DFT results

rhombohedral La-Rh-Al compound La$_{2}$Rh$_{3}$Al in R$\bar{3}$m, neutral point defect $\mathrm{Rh_{La}}$, 24-atom cell by MS-B86bl → mean density of states in a window of roughly ±0.4 eV centred on E$_{F}$ 0.505 states/eV per atom
hexagonal Cr$_{4}$ZnC$_{2}$P in P$\bar{6}$m2 by DFT-PBEsol → lowest zone-centre optic mode frequency (negative when imaginary) 96.99 cm^-1
orthorhombic sodium silver oxide (NaAgO) in Cmme, point defect $\mathrm{Mg_{Ag}}$, 1 in 8 by DFT-r2SCAN → unit cell dimension a 5.632 Å, unit-cell parameter b 6.092 Å, length of lattice vector c 5.385 Å, mean distance between the dopant and its 2 nearest neighbours 1.932 Å, ΔV$_{atom}$/V$_{atom}$ 0.794 %
tetragonal magnesium cadmium mercury selenide (Mg$_{2}$CdHgSe$_{4}$) in I$\bar{4}$2m, point defect $\mathrm{Bi_{Se}}$, 1 in 16 by DD-r²SCANH → calculated largest energy gap near the Fermi level 0.412 eV, calculated E$_{gap}$ (HOMO-LUMO) 0.000 eV
Ag2RhCl6 in R-3, isolated sheet, 2L by DFT (LDA) → mean density of states in a window of roughly ±0.2 eV centred on E$_{F}$ 1.190 states/eV per atom
tetragonal Ag-Al compound Ag$_{5}$Al$_{3}$ in P$\bar{4}$m2, point defect $\mathrm{Si_{Al}}$ (next to 8 Ag and 4 Al), 1 in 12 by DFT-r2SCAN → substitutional energy 1.0 eV
trigonal Zn$_{3}$Se$_{2}$Te in P3m1 by DSH → calculated largest energy gap near the Fermi level 1.856 eV, calculated E$_{gap}$ (HOMO-LUMO) 1.856 eV
rhombohedral rubidium potassium copper arsenide (Rb$_{2}$KCu$_{3}$As$_{2}$) in R$\bar{3}$m by PET-OMAD-S (machine-learned potential) → heat of formation -0.2 eV/atom
antiperovskite Ca3SnO in Pm-3m, Ge substituting for Sn, 1 in 8 by DFT-r2SCAN → unit cell dimension a 4.805 Å, mean distance between the dopant and its 12 nearest neighbours 3.367 Å, ΔV$_{atom}$/V$_{atom}$ -0.856 %
Au2CuAgS8 in P2 by TASK → calculated bandgap energy 0.6 eV
monoclinic TeBr$_{4}$ in C2/c by r²SCAN+D3(BJ) → calculated largest energy gap near the Fermi level 2.483 eV, calculated E$_{gap}$ (HOMO-LUMO) 2.483 eV
trigonal zirconium titanium tin sulfide (ZrTiSnS$_{6}$) in P3m1, neutral point defect $\mathrm{H_{i}}$, 36-atom cell by r²SCAN+D3(BJ) (remark: doubtful: the moment doesn't fit the electron count, so bands are partly filled on this k-mesh) → net spin magnetisation per cell 0.572 μB, maximum local spin moment 0.100 μB
tetragonal palladium chromium telluride (PdCr$_{2}$Te$_{4}$) in I4$_{1}$/amd by DFT-r2SCAN → mean density of states in a window of roughly ±0.4 eV centred on E$_{F}$ 0.540 states/eV per atom, spin polarization near the Fermi level -4.01 %, maximum local spin moment 3.232 μB
barium aluminum tin hydride (BaAlSnH), (11$\bar{2}$0) slab, about 11 Å thick (on the ordered crystal's own axes), with I for the outermost H by DFT-r2SCAN → EA 3.8 eV
orthorhombic tantalum niobium germanide (TaNb$_{2}$Ge$_{6}$) in C222 by WC → V/N 16 Å3/atom
orthorhombic MnNiGe in Pnma, neutral Ni vacancy, 24-atom cell by PBEsol+DMFT → highest long-lived on-site d-electron moment in the paramagnetic (PM) phase 3.332 μB, largest instantaneous d-shell magnetic moment 3.529 μB
orthorhombic lead oxide (PbO$_{2}$) in Pnma, point defect $\mathrm{Ta_{Pb}}$, 1 in 8 by DFT-r2SCAN → unit cell dimension a 7.978 Å, unit-cell parameter b 3.572 Å, length of lattice vector c 5.653 Å, mean distance between the dopant and its 7 nearest neighbours 2.096 Å, ΔV$_{atom}$/V$_{atom}$ 0.071 %
rhombohedral Hf$_{2}$CSn in R3m, (11$\bar{2}$0) slab, 8.2 Å film by DFT-r2SCAN → avg. NN distance r$_{NN}$ 2.376 Å, separation of the film's two opposite outermost atomic planes 6.732 Å, minimum distance between any two atoms 2.112 Å
monoclinic SnGe$_{5}$Te$_{6}$ in Pm, neutral point defect $\mathrm{Va_{Te}}$ (site 3 of 4), 24-atom cell, from the pure elements by WC (remark: doubtful: it includes the strain energy of another functional's geometry) → formation energy E$_{f}$ 2.1 eV
A15 Ti3Ir in Pm-3n, Mo substituting for Ir, 1 in 8 by DFT-HSE06 → mean density of states in a window of roughly ±0.4 eV centred on E$_{F}$ 0.927 states/eV per atom
CsTlZn2Sb2 in P-3m1 by DFT-HSE06 → calculated largest energy gap near the Fermi level 0.825 eV, calculated E$_{gap}$ (HOMO-LUMO) 0.825 eV
trigonal Y-Pd-In compound Y$_{2}$Pd$_{6}$In in P$\bar{3}$m1 by DFT-PBEsol → elastic stiffness constant C$_{33}$ 152.7 GPa, elastic stiffness constant C$_{44}$ 8.35 GPa, isotropic Poisson ratio (VRH) 0.419
Sb$_{3}$Se$_{4}$, neutral point defect $\mathrm{Va_{Sb}}$ (site 1 of 2) in a sheet, 28-atom cell by DFT-r2SCAN (remark: doubtful) → electron work function 5.3 eV
cubic hafnium cobalt germanide (Hf$_{4}$Co$_{7}$Ge$_{6}$) in Im$\bar{3}$m, point defect $\mathrm{Ir_{Co}}$ (6-fold site), 1 in 14 by mBEEF (remark: doubtful: it includes the strain energy of another functional's geometry) → substitutional energy -1.0 eV
BaZn2AlGe in I4mm, (100) surface, 8.9 Å film by DFT-PBEsol → electron work function 3.5 eV
TaFeTe2 in P3m1, sheet, 1 layer by r²SCAN+D3(BJ) → avg. NN distance r$_{NN}$ 2.546 Å, vertical height h between the lowest and highest atoms 3.567 Å, unit cell dimension a 4.058 Å
trigonal Sr$_{2}$Ni$_{4}$GeSi in P$\bar{3}$m1, (10$\bar{1}$0) slab, 3.5 Å film by DFT-PBEsol → specific surface energy 1.7 J m⁻²
triclinic Ca-Pd-Pt-In compound Ca$_{4}$PdPt$_{3}$In$_{2}$ in P1 by DFT-PBEsol → bulk modulus B$_{0}$ 74 GPa
monoclinic Sc$_{5}$SiS$_{5}$ in C2/m by DFT-r2SCAN → average distance from S to its 4 nearest neighbors 2.617 Å
BaPd2GeAs in I4/mmm, (100) surface, 8.8 Å film by v2-sregTM → mean density of states in a window of roughly ±0.2 eV centred on E$_{F}$ 0.507 states/eV per atom
monoclinic LaAgSeTe in P2$_{1}$/c, point defect $\mathrm{Co_{Ag}}$, 12.5% Co by DFT-PBEsol → net spin magnetisation per cell 2 μB, maximum local spin moment 1.627 μB
hexagonal Ca-Pd-Bi compound Ca$_{6}$PdBi$_{2}$ in P$\bar{6}$2m, (10$\bar{1}$0) slab, 14.5 Å film by r²SCAN+SOC → electron work function 2.8 eV